1. cubic tricesium hexafluoroaluminate, uniaxial strain ∥ [110]: +1%: DFT-r2SCAN energy relative to the unstrained cell 0.164 meV/atom, uniaxial stress, positive in tension 0.208 GPa
2. skutterudite iridium triantimonide, uniaxial strain ∥ [111]: +1.6%: DFT-r2SCAN energy relative to the unstrained cell 3.127 meV/atom, uniaxial stress, positive in tension 2.465 GPa
3. TiSn2Si3O12 (space group P2), +1% biaxial strain in the (100) plane: rigid-ion Morse (force field) energy relative to the unstrained cell 0.441 meV/atom, mean in-plane stress, positive in tension 0.426 GPa
4. Sr2HfTiO6 (space group P4/mmm), biaxially strained by +2% in the (001) plane, cell otherwise fixed: PET-OMAD-S (machine-learned potential) energy relative to the unstrained cell 12.62 meV/atom, mean in-plane stress, positive in tension 7.532 GPa
5. tetragonal perovskite barium titanium oxide, (001) in-plane biaxial strain of +1%: rigid-ion Morse (force field) (remark: doubtful) energy relative to the unstrained cell 1.614 meV/atom, mean in-plane stress, positive in tension 2.016 GPa
6. Ga2TeSe (space group R3m), -2.25% biaxial strain in the (0001) plane, other dimensions held: PBEsol+D3 energy relative to the unstrained cell 9.523 meV/atom, mean in-plane stress, positive in tension -2.686 GPa
7. V2STe2 (space group P-6m2), [1-100]–[11-20] shear strain: +1.8%: PET-OMat-S (machine-learned potential) energy relative to the unstrained cell 0.202 meV/atom, shear stress 0.183 GPa
8. Na2CoAlO4 (space group C2/m), [001] axis strained by -2.4%, remaining dimensions unchanged: DFT-PBEsol energy relative to the unstrained cell 6.071 meV/atom, uniaxial stress, positive in tension -8.384 GPa
9. Hf2WTiO8 (space group C2/m), biaxially strained by +1.6% in the (010) plane, cell otherwise fixed: DFT-PBE energy relative to the unstrained cell 7.671 meV/atom, mean in-plane stress, positive in tension 6.810 GPa
10. Sn2GeSeTe2 (space group P-3m1), (0001) in-plane biaxial strain of +0.8%: DFT-PBEsol (remark: doubtful) energy relative to the unstrained cell 0.552 meV/atom
11. ordered HgSe0.8Te0.2 (space group I-4m2), uniaxial strain ∥ [001]: -2%: DFT-r2SCAN energy relative to the unstrained cell 0.751 meV/atom, uniaxial stress, positive in tension -0.368 GPa
12. Sn4PbGe3 (space group Pm), [010]–[001] shear strain: +1.5%: MACE-MPA-0 (machine-learned potential) energy relative to the unstrained cell 0.189 meV/atom, shear stress 0.129 GPa
13. Sc2Ti2O7 (space group C2/m), (010) in-plane biaxial strain of +1.5%: DFT-PBEsol energy relative to the unstrained cell 3.699 meV/atom, mean in-plane stress, positive in tension 3.199 GPa
14. Al2In2BiAs2Sb (space group Pmm2), uniaxial strain ∥ [010]: -1%: DFT-PBE energy relative to the unstrained cell 0.524 meV/atom, uniaxial stress, positive in tension -0.510 GPa
15. NbMoN2 (space group P-3m1), uniaxial strain ∥ [0001]: -3%: DFT-PBE (remark: doubtful) energy relative to the unstrained cell 21.11 meV/atom
16. Cd4ZnSe4Te (space group R3m), uniaxial strain ∥ [0001]: +2%: Stillinger-Weber (force field) energy relative to the unstrained cell 2.579 meV/atom, uniaxial stress, positive in tension 1.507 GPa
17. ordered AlAs0.75Sb0.25 (space group Cm), (010) in-plane biaxial strain of -0.5%: GFN1-xTB (tight binding) energy relative to the unstrained cell 0.378 meV/atom, mean in-plane stress, positive in tension -0.553 GPa
18. MoSi3C4 (space group Cm), uniaxial strain ∥ [001]: -3%: DFT-PBE energy relative to the unstrained cell 10.33 meV/atom, uniaxial stress, positive in tension -9.731 GPa
19. tungstic oxide (space group Pm-3m), (001) in-plane biaxial strain of +1%: AM05 energy relative to the unstrained cell 5.415 meV/atom, mean in-plane stress, positive in tension 6.536 GPa
20. In5Ga3N8 (space group P-4), +1% biaxial strain in the (001) plane: DFT-PBE energy relative to the unstrained cell 1.371 meV/atom, mean in-plane stress, positive in tension 1.560 GPa
21. magnesium telluride (space group P63mc), uniaxial strain ∥ [11-20]: +3%: DFT-PBEsol energy relative to the unstrained cell 2.868 meV/atom, uniaxial stress, positive in tension 0.912 GPa
22. ordered GeS0.5Se1.5 (space group C2), uniaxial strain ∥ [001]: +1.6%: DFT-r2SCAN energy relative to the unstrained cell 0.503 meV/atom, uniaxial stress, positive in tension 0.375 GPa
23. SnO2 (space group P3121), +1% biaxial strain in the (10-10) plane: PBE0 (remark: doubtful: it includes the strain energy of another functional's geometry) energy relative to the unstrained cell 1.269 meV/atom
24. Ga3AlP2As2 (space group Pm), (001) in-plane biaxial strain of +1.6%: GFN1-xTB (tight binding) energy relative to the unstrained cell 4.480 meV/atom, mean in-plane stress, positive in tension 1.967 GPa